Calculated properties

At the HSE06 hybrid DFT level, Ba2CdZnO2Te2 (P3m1) shows a computed band gap of 2.68 eV.
At the r2SCAN+rVV10 level, Tl2HgSnBr4 (C2/m, #12) shows a hole mass (at 9° from c) of 0.47 m_e, a hole mass (along b) of 0.85 m_e and a hole mass (at 9° from the normal to the bc plane) of 2.2 m_e.